DFT results

Q: What does r2SCAN give for Si5C4Ge [I-4m2] (+0.5% uniaxial strain along [001])?
A: The mean transverse strain ε<sub>trans</sub> is -0.136 %.

Task: estimate the r2SCAN result for HfTiNbN<sub>3</sub> [P-3m1, #164] (uniaxially strained by +1.5% along [0001]).
Answer: mean transverse strain ε<sub>trans</sub> -0.507 %